Computed values

* cubic zirconium nitride (100)/cubic potassium iodide (100) stack: r2SCAN+rVV10 with HSE06 band edges (remark: this method failed a lab check: a barrier's change between two metals on one substrate) n-type SBH 0.30 eV, p-type SBH 4.41 eV
* trigonal CaCd2Sb2(0001) with a monoclinic tantalum pentoxide (100) overlayer: r2SCAN+rVV10 with HSE06 band edges valence-band offset (Ta2O5 minus CaCd2Sb2) -4.72 eV, conduction-band offset (Ta2O5 minus CaCd2Sb2) -0.62 eV
* P213 CoSi(100) on P213 PdGa(100): r2SCAN+rVV10 ideal work of separation (W_sep) 2.48 J m-2, shortest interfacial contact distance 2.28 Å, contact potential 0.05 eV
* I4/mcm Zr2Si(001) on P4/nmm NdOBr(001): r2SCAN+rVV10 shortest interfacial contact distance 2.85 Å, interfacial dipole shift 0.93 eV